Calculated properties

- SnGeSi14 (P-42m): LDA volume 20.7 Å³/atom